Simulation summary

reaction 2 Mo(CO)6(g) + 3/2 (CH3)2NNH2(g) → Mo2N(s) + 3/2 HN(CH3)2(g) + 12 CO(g) + 1/2 NH3(g)
functional: r²SCAN+rVV10//rev-vdW-DF2
remark: this method missed its lab check, putting depositions too far uphill
ΔEel for the reaction: 7.95 eV
Gibbs free energy change at 200 °C for gaseous reactants and products each at 1 bar: -0.04 eV
Gibbs free energy change at 300 °C for gaseous reactants and products each at 1 bar: -1.56 eV
Gibbs free energy change at 400 °C for gaseous reactants and products each at 1 bar: -3.05 eV

interfacial O-vacancy–2F complex at the Al₂O₃/GaAs(001) interface with As termination, located 1.8 Å into the amorphous Al₂O₃ film from interface 1, the upper As-terminated (001) GaAs surface
functional: DFT-r2SCAN
remark: one site in one model; not checked against measurements
total binding energy with respect to 2 isolated F atoms (positive = stable), with the charge state held at 0: 11.92 eV
energy released on binding 2 free F atoms, EF = E_VBM of GaAs: 11.92 eV
energy to remove 2 F atoms to the free-atom limit, Fermi level at the GaAs midgap: 11.92 eV
binding energy relative to 2 free F atoms (positive if bound), Fermi level at the CBM of GaAs: 11.92 eV